We ran PBEsol on a neutral Zn<sub>i</sub> center in Zn<sub>3</sub>CdCsAs<sub>3</sub> [No. 25] (calculated in a cell of 32 atoms) (remark: doubtful) and found that its total magnetization of the cell is 0.289 Bohr magnetons and its largest on-site spin moment is 0.065 Bohr magnetons.

When a Zn<sub>Ti</sub> center in cubic strontium titanium trioxide [No. 221] (sublattice concentration 1/8) is calculated with MS0 (remark: doubtful: the moment doesn't fit the electron count, so bands are partly filled on this k-mesh), the total magnetization of the cell is 1.334 Bohr magnetons and the largest on-site spin moment is 0.166 Bohr magnetons.

When Cd substituting for In in InAl5P3Sb3 [P3m1] (1 in 4) is calculated with PBEsol (remark: doubtful: the moment doesn't fit the electron count, so bands are partly filled on this k-mesh), the total magnetization of the cell is 0.556 Bohr magnetons and the largest on-site spin moment is 0.073 Bohr magnetons.

When a Gd<sub>Ba</sub> center in cubic perovskite barium metastannate (dopant: Gd, 25%) is calculated with HSE06 (remark: doubtful), the total magnetization of the cell is 6.25 Bohr magnetons and the largest on-site spin moment is 6.849 Bohr magnetons.

When a Pb<sub>In</sub> center (site 2 of 3) in AlGa<sub>4</sub>In<sub>3</sub>N<sub>8</sub> [No. 160] (sublattice concentration 1/9) is calculated with TM (remark: doubtful), the total magnetization of the cell is 0.118 Bohr magnetons and the largest on-site spin moment is 0.025 Bohr magnetons.

When a Co<sub>Ni</sub> center in NiBa<sub>3</sub>O<sub>4</sub> [No. 167] (sublattice concentration 1/4) is calculated with r²SCAN, the total magnetization of the cell is 9 Bohr magnetons and the largest on-site spin moment is 2.355 Bohr magnetons.

We ran WC on a neutral v<sub>Ga</sub> center in Al<sub>2</sub>GaP<sub>3</sub> [No. 186] (calculated in a cell of 36 atoms) and found that its total magnetization of the cell is 1.089 Bohr magnetons and its largest on-site spin moment is 0.211 Bohr magnetons.

We ran r²SCAN on a neutral v<sub>N</sub> center (site 1 of 2) in NiKCsC<sub>4</sub>N<sub>4</sub> [No. 15] (calculated in a cell of 44 atoms) and found that its total magnetization of the cell is 1 Bohr magnetons and its largest on-site spin moment is 0.221 Bohr magnetons.

We ran rVV10 on a Sc<sub>Ti</sub> center in SnTiZrS<sub>6</sub> [No. 156] (sublattice concentration 1/4) (remark: doubtful: the moment doesn't fit the electron count, so bands are partly filled on this k-mesh) and found that its total magnetization of the cell is 0.831 Bohr magnetons and its largest on-site spin moment is 0.082 Bohr magnetons.

When a Ga<sub>Si</sub> center in langasite Ba<sub>3</sub>Fe<sub>3</sub>Si<sub>2</sub>NbO<sub>14</sub> (sublattice concentration 1/4) is calculated with r2SCAN+rVV10 (remark: not the ground state), the total magnetization of the cell is 29 Bohr magnetons and the largest on-site spin moment is 3.855 Bohr magnetons.

We ran r²SCAN on Rb substituting for Sr in tetragonal SrHfO3 [I4/mcm] (1 in 8) (remark: doubtful) and found that its total magnetization of the cell is 0.434 Bohr magnetons and its largest on-site spin moment is 0.031 Bohr magnetons.

When an As<sub>S</sub> center in ordered BeS<sub>0.5</sub>Se<sub>0.5</sub> [No. 115] (dopant: As, 6.25%) is calculated with GAM, the total magnetization of the cell is 1 Bohr magnetons and the largest on-site spin moment is 0.248 Bohr magnetons.

We ran HISS on V substituting for Ti in Ba3HfTi2O9 [P-3m1] (1 in 4) and found that its total magnetization of the cell is 1 Bohr magnetons and its largest on-site spin moment is 0.864 Bohr magnetons.

We ran TASK on a neutral v<sub>O</sub> center in MnB<sub>2</sub>GeO<sub>6</sub> [No. 148] (calculated in a cell of 40 atoms) and found that its total magnetization of the cell is 20 Bohr magnetons and its largest on-site spin moment is 4.676 Bohr magnetons.

When a neutral Si<sub>Fe</sub> center (14-fold site) in Al<sub>2</sub>Fe<sub>5</sub>Si [No. 69] (calculated in a cell of 32 atoms) is calculated with LDA (remark: doubtful: the cell, or its vacuum, may be too small for this result), the total magnetization of the cell is 0.082 Bohr magnetons.

When an Al<sub>V</sub> center in VTiO<sub>4</sub> [No. 29] (sublattice concentration 1/8) is calculated with PBEsol, the total magnetization of the cell is 6 Bohr magnetons and the largest on-site spin moment is 0.698 Bohr magnetons.